Relaxed structures from a DFT study of the etch step (*Ge)2GeBr2 + H2O(g) → (*Ge)GeBr2(OH) + *GeH (H2O breaking the Ge-Ge back bond; once the site has reacted with 1 Br2) on Ge(100)-(2×1), with one Br on each dimer atom

They can include metastable forms, forms that only their symmetry keeps from distorting, and reference structures, such as a clean host or a free molecule. Many lattices were held, and may come from another functional. Learned potentials proposed many of the starting structures, and made any amorphous part.

A slab (10 Br, 56 Ge and 16 H atoms), relaxed in r2SCAN+rVV10 with the first 32 atoms held:
82
Lattice="11.3135 0 0 0 11.3135 0 0 0 25" pbc="T T F"
H 3.68 0.85 6.01
H 9.33 0.85 6
H 4.81 1.98 6.01
H 10.47 1.98 6
H 0.85 3.67 6
H 6.51 3.68 6.01
H 1.98 4.81 6
H 7.64 4.81 6.01
H 3.67 6.5 6
H 9.33 6.51 6.01
H 4.81 7.64 6
H 10.46 7.64 6.01
H 0.85 9.33 6.01
H 6.5 9.33 6
H 1.98 10.46 6.01
H 7.64 10.47 6
Ge 2.83 0 6.94
Ge 8.49 0 6.94
Ge 0 2.83 6.94
Ge 5.66 2.83 6.94
Ge 2.83 5.66 6.94
Ge 8.49 5.66 6.94
Ge 0 8.49 6.94
Ge 5.66 8.49 6.94
Ge 1.41 1.41 8.35
Ge 7.07 1.41 8.35
Ge 4.24 4.24 8.35
Ge 9.9 4.24 8.35
Ge 1.41 7.07 8.35
Ge 7.07 7.07 8.35
Ge 4.24 9.9 8.35
Ge 9.9 9.9 8.35
Ge 5.654 0.002 9.747
Ge 11.291 0.02 9.77
Ge 2.833 2.835 9.79
Ge 8.516 2.798 9.751
Ge 0.021 5.628 9.751
Ge 5.624 5.671 9.766
Ge 2.836 8.471 9.758
Ge 8.466 8.497 9.762
Ge 7.069 4.216 11.081
Ge 9.902 7.044 11.098
Ge 1.417 9.907 11.113
Ge 4.273 1.405 11.176
Ge 1.404 4.237 11.246
Ge 4.211 7.067 11.246
Ge 7.045 9.922 11.191
Ge 9.912 1.437 11.26
Ge 2.786 0.025 12.533
Ge 8.46 5.621 12.462
Ge 0.024 8.441 12.467
Ge 5.784 2.782 12.559
Ge 5.595 8.56 12.636
Ge 8.466 11.303 12.649
Ge 11.302 2.873 12.748
Ge 2.803 5.648 12.719
Ge 7.15 7.134 13.839
Ge 9.952 9.841 13.914
Ge 4.304 4.115 13.962
Ge 1.444 1.399 14.117
Ge 9.801 4.353 14.087
Ge 1.348 7.136 14.095
Ge 4.143 9.972 14.054
Ge 7.147 1.413 14.17
Ge 5.766 5.654 15.147
Ge 8.943 8.043 15.212
Ge 0.446 10.767 15.241
Ge 5.157 0.479 15.335
Ge 3.407 2.295 15.324
Ge 10.718 6.275 15.33
Ge 2.246 9.054 15.347
Ge 8.741 2.728 15.676
Br 11.072 2.727 16.46
Br 4.439 6.821 16.608
Br 7.237 4.716 16.775
Br 8.03 8.536 17.275
Br 10.908 10.809 17.387
Br 3.103 3.012 17.502
Br 5.213 11.046 17.517
Br 11.13 6.047 17.59
Br 8.063 1.678 17.693
Br 2.363 8.853 17.669

A slab (10 Br, 56 Ge and 16 H atoms), relaxed in r2SCAN+rVV10 with the first 32 atoms held:
82
Lattice="11.3135 0 0 0 11.3135 0 0 0 27.5" pbc="T T F"
H 3.68 0.85 6.01
H 9.33 0.85 6
H 4.81 1.98 6.01
H 10.47 1.98 6
H 0.85 3.67 6
H 6.51 3.68 6.01
H 1.98 4.81 6
H 7.64 4.81 6.01
H 3.67 6.5 6
H 9.33 6.51 6.01
H 4.81 7.64 6
H 10.46 7.64 6.01
H 0.85 9.33 6.01
H 6.5 9.33 6
H 1.98 10.46 6.01
H 7.64 10.47 6
Ge 2.83 0 6.94
Ge 8.49 0 6.94
Ge 0 2.83 6.94
Ge 5.66 2.83 6.94
Ge 2.83 5.66 6.94
Ge 8.49 5.66 6.94
Ge 0 8.49 6.94
Ge 5.66 8.49 6.94
Ge 1.41 1.41 8.35
Ge 7.07 1.41 8.35
Ge 4.24 4.24 8.35
Ge 9.9 4.24 8.35
Ge 1.41 7.07 8.35
Ge 7.07 7.07 8.35
Ge 4.24 9.9 8.35
Ge 9.9 9.9 8.35
Ge 5.654 0.002 9.747
Ge 11.287 0.023 9.771
Ge 2.831 2.835 9.789
Ge 8.515 2.799 9.75
Ge 0.02 5.627 9.751
Ge 5.625 5.672 9.764
Ge 2.832 8.475 9.759
Ge 8.468 8.496 9.762
Ge 7.071 4.218 11.08
Ge 9.905 7.046 11.1
Ge 1.41 9.91 11.115
Ge 4.269 1.404 11.174
Ge 1.403 4.238 11.244
Ge 4.212 7.072 11.24
Ge 7.047 9.922 11.189
Ge 9.908 1.438 11.265
Ge 2.779 0.029 12.535
Ge 8.46 5.625 12.461
Ge 0.018 8.448 12.472
Ge 5.782 2.783 12.553
Ge 5.594 8.562 12.633
Ge 11.298 2.878 12.749
Ge 2.8 5.657 12.711
Ge 8.456 11.308 12.655
Ge 7.15 7.137 13.838
Ge 4.301 4.121 13.946
Ge 9.944 9.847 13.919
Ge 1.433 1.402 14.122
Ge 9.799 4.358 14.088
Ge 1.346 7.142 14.095
Ge 4.138 9.972 14.052
Ge 7.136 1.418 14.174
Ge 5.758 5.656 15.131
Ge 8.937 8.046 15.217
Ge 5.142 0.486 15.329
Ge 3.4 2.309 15.315
Ge 10.716 6.281 15.328
Ge 0.438 10.771 15.251
Ge 2.241 9.059 15.35
Ge 8.734 2.735 15.674
Br 11.069 2.732 16.46
Br 4.429 6.814 16.591
Br 7.223 4.713 16.763
Br 8.024 8.533 17.28
Br 10.908 10.812 17.399
Br 3.108 3.033 17.493
Br 5.21 11.054 17.511
Br 11.135 6.051 17.586
Br 8.065 1.68 17.692
Br 2.364 8.849 17.67

A slab (10 Br, 56 Ge, 18 H and 1 O atoms), relaxed in r2SCAN+rVV10 with the first 32 atoms held:
85
Lattice="11.3135 0 0 0 11.3135 0 0 0 27.5" pbc="T T F"
H 3.68 0.85 6.01
H 9.33 0.85 6
H 4.81 1.98 6.01
H 10.47 1.98 6
H 0.85 3.67 6
H 6.51 3.68 6.01
H 1.98 4.81 6
H 7.64 4.81 6.01
H 3.67 6.5 6
H 9.33 6.51 6.01
H 4.81 7.64 6
H 10.46 7.64 6.01
H 0.85 9.33 6.01
H 6.5 9.33 6
H 1.98 10.46 6.01
H 7.64 10.47 6
Ge 2.83 0 6.94
Ge 8.49 0 6.94
Ge 0 2.83 6.94
Ge 5.66 2.83 6.94
Ge 2.83 5.66 6.94
Ge 8.49 5.66 6.94
Ge 0 8.49 6.94
Ge 5.66 8.49 6.94
Ge 1.41 1.41 8.35
Ge 7.07 1.41 8.35
Ge 4.24 4.24 8.35
Ge 9.9 4.24 8.35
Ge 1.41 7.07 8.35
Ge 7.07 7.07 8.35
Ge 4.24 9.9 8.35
Ge 9.9 9.9 8.35
Ge 2.81 2.851 9.743
Ge 8.484 8.482 9.749
Ge 11.3 0.007 9.758
Ge 8.51 2.806 9.762
Ge 11.303 5.649 9.794
Ge 5.628 5.68 9.753
Ge 2.85 8.461 9.765
Ge 5.669 11.3 9.77
Ge 4.227 1.438 11.109
Ge 7.07 4.257 11.083
Ge 1.409 9.886 11.108
Ge 9.913 1.404 11.239
Ge 1.445 4.252 11.229
Ge 9.847 7.066 11.184
Ge 7.086 9.865 11.203
Ge 4.246 7.065 11.259
Ge 2.793 0.034 12.473
Ge 5.671 2.862 12.471
Ge 0.034 8.452 12.521
Ge 8.318 5.7 12.578
Ge 0.037 2.829 12.666
Ge 2.862 5.626 12.734
Ge 5.669 8.502 12.691
Ge 8.521 11.237 12.651
Ge 6.975 1.363 13.872
Ge 9.872 4.359 13.89
Ge 9.998 9.821 14.049
Ge 4.209 10.009 13.952
Ge 1.456 1.357 14.067
Ge 4.348 4.156 14.095
Ge 1.411 7.1 14.102
Ge 6.981 7.096 14.238
Ge 8.449 2.825 15.088
Ge 2.376 9.063 15.231
Ge 5.158 0.531 15.274
Ge 3.362 2.266 15.3
Ge 10.785 6.144 15.29
Ge 9.045 7.944 15.3
Ge 0.564 10.755 15.345
Ge 5.419 5.732 15.737
O 6.031 8.927 15.925
Br 3.018 5.828 16.369
H 5.243 8.818 16.494
Br 9.725 1.62 16.566
H 6.742 9.079 16.573
Br 7.192 3.974 16.725
Br 3.183 9.022 17.435
Br 5.941 0.39 17.462
Br 2.795 2.524 17.524
Br 11.039 5.431 17.476
Br 8.827 8.609 17.527
Br 0.381 10.846 17.677
Br 5.848 6.472 17.998

A slab (10 Br, 56 Ge, 18 H and 1 O atoms), relaxed in r2SCAN+rVV10 with the first 32 atoms held:
85
Lattice="11.3135 0 0 0 11.3135 0 0 0 27.5" pbc="T T F"
H 3.68 0.85 6.01
H 9.33 0.85 6
H 4.81 1.98 6.01
H 10.47 1.98 6
H 0.85 3.67 6
H 6.51 3.68 6.01
H 1.98 4.81 6
H 7.64 4.81 6.01
H 3.67 6.5 6
H 9.33 6.51 6.01
H 4.81 7.64 6
H 10.46 7.64 6.01
H 0.85 9.33 6.01
H 6.5 9.33 6
H 1.98 10.46 6.01
H 7.64 10.47 6
Ge 2.83 0 6.94
Ge 8.49 0 6.94
Ge 0 2.83 6.94
Ge 5.66 2.83 6.94
Ge 2.83 5.66 6.94
Ge 8.49 5.66 6.94
Ge 0 8.49 6.94
Ge 5.66 8.49 6.94
Ge 1.41 1.41 8.35
Ge 7.07 1.41 8.35
Ge 4.24 4.24 8.35
Ge 9.9 4.24 8.35
Ge 1.41 7.07 8.35
Ge 7.07 7.07 8.35
Ge 4.24 9.9 8.35
Ge 9.9 9.9 8.35
Ge 8.509 2.79 9.747
Ge 8.476 8.501 9.748
Ge 5.662 0.006 9.789
Ge 11.303 0.005 9.764
Ge 2.821 2.849 9.764
Ge 0.03 5.631 9.777
Ge 5.609 5.685 9.755
Ge 2.83 8.461 9.761
Ge 7.081 4.255 11.045
Ge 9.905 7.073 11.103
Ge 1.405 9.882 11.127
Ge 9.918 1.409 11.235
Ge 4.238 1.469 11.173
Ge 7.068 9.879 11.217
Ge 1.46 4.234 11.27
Ge 4.206 7.076 11.258
Ge 8.416 5.694 12.434
Ge 2.812 0.001 12.501
Ge 5.692 2.949 12.539
Ge 11.312 8.453 12.533
Ge 0.04 2.807 12.691
Ge 5.719 8.405 12.664
Ge 8.506 11.278 12.65
Ge 2.827 5.662 12.808
Ge 7.003 1.427 13.915
Ge 9.867 4.361 13.872
Ge 4.237 9.909 13.932
Ge 6.774 6.628 14.012
Ge 9.854 9.749 14.039
Ge 1.414 1.282 14.093
Ge 4.391 4.281 14.208
Ge 1.301 7.084 14.17
Ge 8.675 7.825 15.106
Ge 5.185 0.465 15.207
Ge 3.379 2.208 15.244
Ge 8.432 2.933 15.179
Ge 2.36 9.037 15.221
Ge 10.581 6.205 15.307
Ge 0.457 10.645 15.337
Br 9.817 1.711 16.559
O 5.297 7.007 16.606
Ge 4.645 5.109 16.81
Br 7.375 4.189 16.871
Br 2.379 5.721 16.887
H 6.185 7.241 16.981
H 4.644 7.67 16.979
Br 6.052 0.175 17.338
Br 8.105 8.36 17.346
Br 2.953 2.304 17.534
Br 3.185 9.092 17.453
Br 10.569 5.619 17.557
Br 0.075 10.49 17.644
Br 5.084 5.078 19.138

A slab (10 Br, 56 Ge, 18 H and 1 O atoms), relaxed in r2SCAN+rVV10 with the first 32 atoms held:
85
Lattice="11.3135 0 0 0 11.3135 0 0 0 27.5" pbc="T T F"
H 3.68 0.85 6.01
H 9.33 0.85 6
H 4.81 1.98 6.01
H 10.47 1.98 6
H 0.85 3.67 6
H 6.51 3.68 6.01
H 1.98 4.81 6
H 7.64 4.81 6.01
H 3.67 6.5 6
H 9.33 6.51 6.01
H 4.81 7.64 6
H 10.46 7.64 6.01
H 0.85 9.33 6.01
H 6.5 9.33 6
H 1.98 10.46 6.01
H 7.64 10.47 6
Ge 2.83 0 6.94
Ge 8.49 0 6.94
Ge 0 2.83 6.94
Ge 5.66 2.83 6.94
Ge 2.83 5.66 6.94
Ge 8.49 5.66 6.94
Ge 0 8.49 6.94
Ge 5.66 8.49 6.94
Ge 1.41 1.41 8.35
Ge 7.07 1.41 8.35
Ge 4.24 4.24 8.35
Ge 9.9 4.24 8.35
Ge 1.41 7.07 8.35
Ge 7.07 7.07 8.35
Ge 4.24 9.9 8.35
Ge 9.9 9.9 8.35
Ge 8.504 2.791 9.748
Ge 8.477 8.502 9.743
Ge 5.655 0.022 9.78
Ge 11.306 0.006 9.767
Ge 2.822 2.846 9.771
Ge 0.033 5.629 9.773
Ge 5.606 5.683 9.759
Ge 2.837 8.451 9.762
Ge 7.059 4.239 11.054
Ge 9.917 7.079 11.093
Ge 1.416 9.877 11.12
Ge 9.921 1.423 11.234
Ge 4.236 1.469 11.191
Ge 7.069 9.904 11.184
Ge 1.453 4.232 11.274
Ge 4.207 7.064 11.273
Ge 8.451 5.662 12.395
Ge 0.013 8.453 12.527
Ge 2.818 11.293 12.513
Ge 5.689 2.94 12.584
Ge 5.728 8.444 12.617
Ge 8.509 11.285 12.63
Ge 0.036 2.813 12.71
Ge 2.803 5.653 12.829
Ge 7.017 1.407 13.933
Ge 9.861 4.369 13.9
Ge 6.907 6.746 13.907
Ge 9.894 9.792 14.012
Ge 4.237 9.88 13.953
Ge 1.382 1.237 14.092
Ge 4.241 4.148 14.241
Ge 1.295 7.095 14.187
Ge 8.711 7.924 15.06
Ge 5.202 0.425 15.226
Ge 8.432 2.923 15.194
Ge 3.329 2.088 15.271
Ge 10.55 6.253 15.307
Ge 2.389 9.004 15.289
Ge 0.475 10.61 15.344
H 5.789 6.765 15.561
O 5.123 6.892 16.333
Br 9.891 1.791 16.575
Ge 4.449 5.088 16.724
Br 7.252 4.103 16.832
Br 2.198 5.603 16.929
H 5.606 7.354 17.051
Br 7.953 8.454 17.224
Br 6.021 0.215 17.379
Br 3.167 9.028 17.487
Br 2.923 2.242 17.558
Br 10.423 5.727 17.574
Br 0.004 10.451 17.628
Br 5.037 5.203 18.996

A slab (10 Br, 56 Ge, 18 H and 1 O atoms), relaxed in r2SCAN+rVV10 with the first 32 atoms held:
85
Lattice="11.3135 0 0 0 11.3135 0 0 0 27.5" pbc="T T F"
H 3.68 0.85 6.01
H 9.33 0.85 6
H 4.81 1.98 6.01
H 10.47 1.98 6
H 0.85 3.67 6
H 6.51 3.68 6.01
H 1.98 4.81 6
H 7.64 4.81 6.01
H 3.67 6.5 6
H 9.33 6.51 6.01
H 4.81 7.64 6
H 10.46 7.64 6.01
H 0.85 9.33 6.01
H 6.5 9.33 6
H 1.98 10.46 6.01
H 7.64 10.47 6
Ge 2.83 0 6.94
Ge 8.49 0 6.94
Ge 0 2.83 6.94
Ge 5.66 2.83 6.94
Ge 2.83 5.66 6.94
Ge 8.49 5.66 6.94
Ge 0 8.49 6.94
Ge 5.66 8.49 6.94
Ge 1.41 1.41 8.35
Ge 7.07 1.41 8.35
Ge 4.24 4.24 8.35
Ge 9.9 4.24 8.35
Ge 1.41 7.07 8.35
Ge 7.07 7.07 8.35
Ge 4.24 9.9 8.35
Ge 9.9 9.9 8.35
Ge 2.811 2.851 9.74
Ge 11.3 0.008 9.758
Ge 8.506 2.809 9.763
Ge 11.305 5.648 9.795
Ge 5.624 5.685 9.753
Ge 2.849 8.461 9.766
Ge 8.484 8.482 9.751
Ge 5.672 11.298 9.769
Ge 4.227 1.434 11.103
Ge 7.063 4.259 11.083
Ge 1.407 9.883 11.108
Ge 9.915 1.406 11.239
Ge 1.453 4.253 11.227
Ge 9.847 7.063 11.186
Ge 7.093 9.869 11.205
Ge 4.247 7.071 11.263
Ge 2.795 0.031 12.47
Ge 5.665 2.86 12.466
Ge 0.032 8.451 12.522
Ge 8.316 5.697 12.58
Ge 0.049 2.827 12.658
Ge 2.864 5.629 12.735
Ge 5.678 8.506 12.692
Ge 8.526 11.24 12.658
Ge 6.97 1.367 13.869
Ge 9.881 4.35 13.876
Ge 4.21 10.009 13.949
Ge 1.455 1.348 14.065
Ge 4.345 4.152 14.096
Ge 1.41 7.099 14.102
Ge 9.996 9.816 14.054
Ge 6.979 7.091 14.245
Ge 8.456 2.824 15.078
Ge 2.379 9.059 15.232
Ge 5.156 0.532 15.274
Ge 3.356 2.262 15.298
Ge 10.786 6.132 15.283
Ge 9.047 7.932 15.303
Ge 0.565 10.747 15.35
Ge 5.407 5.733 15.742
O 6.05 8.94 15.941
Br 3.011 5.831 16.37
H 5.256 8.848 16.506
Br 9.711 1.593 16.553
H 6.762 9.069 16.593
Br 7.25 4.022 16.712
Br 3.193 9.022 17.435
Br 5.943 0.413 17.461
Br 2.781 2.524 17.52
Br 11.049 5.402 17.463
Br 8.845 8.575 17.537
Br 0.379 10.837 17.68
Br 5.829 6.452 18.01

A slab (10 Br, 56 Ge, 18 H and 1 O atoms), relaxed in r2SCAN+rVV10 with the first 32 atoms held:
85
Lattice="11.3135 0 0 0 11.3135 0 0 0 27.5" pbc="T T F"
H 3.68 0.85 6.01
H 9.33 0.85 6
H 4.81 1.98 6.01
H 10.47 1.98 6
H 0.85 3.67 6
H 6.51 3.68 6.01
H 1.98 4.81 6
H 7.64 4.81 6.01
H 3.67 6.5 6
H 9.33 6.51 6.01
H 4.81 7.64 6
H 10.46 7.64 6.01
H 0.85 9.33 6.01
H 6.5 9.33 6
H 1.98 10.46 6.01
H 7.64 10.47 6
Ge 2.83 0 6.94
Ge 8.49 0 6.94
Ge 0 2.83 6.94
Ge 5.66 2.83 6.94
Ge 2.83 5.66 6.94
Ge 8.49 5.66 6.94
Ge 0 8.49 6.94
Ge 5.66 8.49 6.94
Ge 1.41 1.41 8.35
Ge 7.07 1.41 8.35
Ge 4.24 4.24 8.35
Ge 9.9 4.24 8.35
Ge 1.41 7.07 8.35
Ge 7.07 7.07 8.35
Ge 4.24 9.9 8.35
Ge 9.9 9.9 8.35
Ge 5.654 0.008 9.754
Ge 11.288 0.027 9.766
Ge 2.836 2.831 9.79
Ge 8.512 2.802 9.753
Ge 0.026 5.625 9.75
Ge 5.622 5.672 9.763
Ge 2.83 8.474 9.758
Ge 8.466 8.496 9.759
Ge 7.063 4.22 11.086
Ge 9.916 7.055 11.089
Ge 1.412 9.915 11.106
Ge 4.278 1.419 11.193
Ge 1.411 4.233 11.242
Ge 4.196 7.053 11.239
Ge 7.05 9.92 11.191
Ge 9.916 1.445 11.261
Ge 8.487 5.615 12.441
Ge 2.789 0.02 12.531
Ge 0.024 8.456 12.465
Ge 8.469 0.002 12.642
Ge 5.76 2.827 12.596
Ge 5.591 8.538 12.613
Ge 2.782 5.648 12.73
Ge 0.011 2.867 12.756
Ge 7.169 7.127 13.8
Ge 9.961 9.867 13.908
Ge 4.257 4.136 14.041
Ge 4.14 9.938 14.034
Ge 1.464 1.388 14.137
Ge 7.138 1.418 14.148
Ge 9.824 4.36 14.084
Ge 1.312 7.115 14.097
Ge 5.804 5.672 15.137
Ge 8.917 8.085 15.185
Ge 5.18 0.424 15.307
Ge 10.656 6.319 15.333
Ge 2.239 9.017 15.328
Ge 0.464 10.762 15.26
Ge 3.442 2.237 15.367
Ge 8.729 2.728 15.64
O 2.237 5.229 15.959
Br 11.115 2.761 16.479
H 1.628 4.671 16.467
H 2.736 5.719 16.631
Br 4.799 7.048 16.686
Br 7.213 4.604 16.753
Br 8.103 8.628 17.269
Br 11.029 10.851 17.438
Br 5.255 10.918 17.467
Br 8.124 1.577 17.629
Br 3.187 2.658 17.641
Br 10.857 6.088 17.639
Br 2.309 8.673 17.64

A slab (10 Br, 56 Ge, 18 H and 1 O atoms), relaxed in r2SCAN+rVV10 with the first 32 atoms held:
85
Lattice="11.3135 0 0 0 11.3135 0 0 0 27.5" pbc="T T F"
H 3.68 0.85 6.01
H 9.33 0.85 6
H 4.81 1.98 6.01
H 10.47 1.98 6
H 0.85 3.67 6
H 6.51 3.68 6.01
H 1.98 4.81 6
H 7.64 4.81 6.01
H 3.67 6.5 6
H 9.33 6.51 6.01
H 4.81 7.64 6
H 10.46 7.64 6.01
H 0.85 9.33 6.01
H 6.5 9.33 6
H 1.98 10.46 6.01
H 7.64 10.47 6
Ge 2.83 0 6.94
Ge 8.49 0 6.94
Ge 0 2.83 6.94
Ge 5.66 2.83 6.94
Ge 2.83 5.66 6.94
Ge 8.49 5.66 6.94
Ge 0 8.49 6.94
Ge 5.66 8.49 6.94
Ge 1.41 1.41 8.35
Ge 7.07 1.41 8.35
Ge 4.24 4.24 8.35
Ge 9.9 4.24 8.35
Ge 1.41 7.07 8.35
Ge 7.07 7.07 8.35
Ge 4.24 9.9 8.35
Ge 9.9 9.9 8.35
Ge 5.664 11.305 9.741
Ge 11.291 0.02 9.766
Ge 2.833 2.838 9.785
Ge 8.513 2.804 9.758
Ge 11.312 5.636 9.76
Ge 5.628 5.672 9.763
Ge 2.84 8.465 9.759
Ge 8.471 8.494 9.767
Ge 7.075 4.236 11.095
Ge 9.876 7.042 11.14
Ge 1.418 9.905 11.104
Ge 4.287 1.405 11.151
Ge 1.387 4.237 11.227
Ge 4.228 7.069 11.244
Ge 7.057 9.917 11.194
Ge 9.907 1.427 11.259
Ge 2.803 0.031 12.497
Ge 5.805 2.767 12.543
Ge 8.381 5.671 12.541
Ge 0.03 8.447 12.472
Ge 5.612 8.568 12.643
Ge 11.287 2.869 12.736
Ge 2.809 5.626 12.683
Ge 8.479 11.287 12.667
Ge 4.288 4.069 13.912
Ge 9.95 9.813 13.949
Ge 7.049 7.156 13.999
Ge 4.179 10 14.024
Ge 1.441 1.377 14.07
Ge 9.792 4.378 14.08
Ge 1.391 7.134 14.064
Ge 7.171 1.416 14.176
Ge 5.562 5.644 15.205
Ge 0.466 10.759 15.235
Ge 5.17 0.516 15.318
Ge 3.382 2.267 15.298
Ge 10.789 6.255 15.308
Ge 8.986 7.992 15.271
Ge 2.287 9.079 15.28
Ge 8.791 2.748 15.682
O 5.636 8.56 16.075
Br 11.16 2.7 16.327
Br 3.761 6.094 16.606
H 6.382 8.87 16.615
H 4.886 8.575 16.695
Br 7.018 4.739 16.808
Br 11.075 10.857 17.434
Br 2.997 2.729 17.532
Br 0.016 6.01 17.544
Br 8.466 8.453 17.502
Br 5.479 0.051 17.566
Br 2.686 9.051 17.588
Br 8.313 1.992 17.867

A slab (10 Br, 56 Ge, 18 H and 1 O atoms), relaxed in r2SCAN+rVV10 with the first 32 atoms held:
85
Lattice="11.3135 0 0 0 11.3135 0 0 0 27.5" pbc="T T F"
H 3.68 0.85 6.01
H 9.33 0.85 6
H 4.81 1.98 6.01
H 10.47 1.98 6
H 0.85 3.67 6
H 6.51 3.68 6.01
H 1.98 4.81 6
H 7.64 4.81 6.01
H 3.67 6.5 6
H 9.33 6.51 6.01
H 4.81 7.64 6
H 10.46 7.64 6.01
H 0.85 9.33 6.01
H 6.5 9.33 6
H 1.98 10.46 6.01
H 7.64 10.47 6
Ge 2.83 0 6.94
Ge 8.49 0 6.94
Ge 0 2.83 6.94
Ge 5.66 2.83 6.94
Ge 2.83 5.66 6.94
Ge 8.49 5.66 6.94
Ge 0 8.49 6.94
Ge 5.66 8.49 6.94
Ge 1.41 1.41 8.35
Ge 7.07 1.41 8.35
Ge 4.24 4.24 8.35
Ge 9.9 4.24 8.35
Ge 1.41 7.07 8.35
Ge 7.07 7.07 8.35
Ge 4.24 9.9 8.35
Ge 9.9 9.9 8.35
Ge 2.829 2.824 9.746
Ge 5.626 5.689 9.75
Ge 8.456 8.509 9.749
Ge 5.662 0.006 9.794
Ge 11.302 0.005 9.76
Ge 8.5 2.796 9.766
Ge 0.009 5.638 9.761
Ge 2.849 8.462 9.768
Ge 7.043 4.243 11.079
Ge 9.872 7.077 11.099
Ge 1.425 9.899 11.116
Ge 4.234 1.446 11.181
Ge 9.901 1.385 11.243
Ge 1.436 4.217 11.189
Ge 7.067 9.891 11.246
Ge 4.264 7.082 11.262
Ge 8.449 5.632 12.458
Ge 11.274 8.506 12.471
Ge 2.857 11.266 12.538
Ge 0.079 2.764 12.634
Ge 5.609 2.963 12.561
Ge 2.821 5.63 12.65
Ge 5.704 8.473 12.747
Ge 8.481 11.29 12.717
Ge 9.963 4.319 13.831
Ge 1.361 7.116 13.917
Ge 6.945 1.48 13.957
Ge 1.49 1.313 14.056
Ge 7.185 6.975 14.082
Ge 9.969 9.833 14.097
Ge 4.234 9.925 14.126
Ge 4.243 4.318 14.176
Ge 8.489 2.934 15.142
Ge 10.867 6.111 15.206
Ge 2.286 8.924 15.244
Ge 5.126 0.585 15.325
Ge 3.305 2.329 15.339
Ge 9.104 7.89 15.326
Ge 0.575 10.728 15.351
Ge 5.569 5.914 15.673
Br 5.551 8.252 16.45
Br 9.651 1.593 16.593
Br 7.582 4.414 16.769
Br 0.008 5.186 17.276
Br 2.322 8.072 17.402
Br 5.844 0.291 17.503
Br 2.566 2.438 17.515
Br 8.875 8.301 17.587
Br 4.563 5.242 17.707
Br 0.385 10.856 17.673
H 2.038 5.521 19.069
O 2.157 5.021 19.885
H 2.342 5.689 20.553

A slab (10 Br, 56 Ge and 16 H atoms), relaxed in r2SCAN+rVV10 with the first 32 atoms held:
82
Lattice="11.3135 0 0 0 11.3135 0 0 0 27.5" pbc="T T F"
H 3.68 0.85 6.01
H 9.33 0.85 6
H 4.81 1.98 6.01
H 10.47 1.98 6
H 0.85 3.67 6
H 6.51 3.68 6.01
H 1.98 4.81 6
H 7.64 4.81 6.01
H 3.67 6.5 6
H 9.33 6.51 6.01
H 4.81 7.64 6
H 10.46 7.64 6.01
H 0.85 9.33 6.01
H 6.5 9.33 6
H 1.98 10.46 6.01
H 7.64 10.47 6
Ge 2.83 0 6.94
Ge 8.49 0 6.94
Ge 0 2.83 6.94
Ge 5.66 2.83 6.94
Ge 2.83 5.66 6.94
Ge 8.49 5.66 6.94
Ge 0 8.49 6.94
Ge 5.66 8.49 6.94
Ge 1.41 1.41 8.35
Ge 7.07 1.41 8.35
Ge 4.24 4.24 8.35
Ge 9.9 4.24 8.35
Ge 1.41 7.07 8.35
Ge 7.07 7.07 8.35
Ge 4.24 9.9 8.35
Ge 9.9 9.9 8.35
Ge 5.654 0.001 9.748
Ge 8.515 2.799 9.748
Ge 11.287 0.022 9.77
Ge 2.832 2.834 9.789
Ge 0.021 5.627 9.752
Ge 5.624 5.673 9.764
Ge 2.832 8.476 9.759
Ge 8.469 8.495 9.763
Ge 7.069 4.218 11.077
Ge 9.907 7.046 11.101
Ge 1.411 9.909 11.115
Ge 4.267 1.402 11.176
Ge 1.405 4.237 11.244
Ge 4.212 7.072 11.242
Ge 7.047 9.92 11.193
Ge 9.907 1.437 11.262
Ge 2.778 0.027 12.539
Ge 5.78 2.782 12.55
Ge 8.459 5.624 12.456
Ge 0.019 8.449 12.475
Ge 5.593 8.559 12.639
Ge 11.299 2.874 12.745
Ge 2.8 5.656 12.713
Ge 8.459 11.307 12.655
Ge 7.153 7.134 13.836
Ge 4.304 4.12 13.947
Ge 9.949 9.851 13.924
Ge 1.433 1.402 14.124
Ge 9.797 4.355 14.078
Ge 1.345 7.14 14.097
Ge 4.136 9.969 14.057
Ge 7.129 1.415 14.168
Ge 5.773 5.648 15.136
Ge 8.94 8.046 15.21
Ge 5.137 0.483 15.333
Ge 3.399 2.309 15.315
Ge 10.712 6.276 15.327
Ge 0.444 10.771 15.259
Ge 2.243 9.052 15.355
Ge 8.728 2.728 15.66
Br 11.055 2.734 16.462
Br 4.45 6.806 16.601
Br 7.246 4.706 16.767
Br 8.02 8.545 17.267
Br 10.927 10.81 17.413
Br 3.099 3.042 17.488
Br 5.181 11.052 17.517
Br 11.108 6.046 17.591
Br 8.05 1.64 17.66
Br 2.357 8.815 17.672
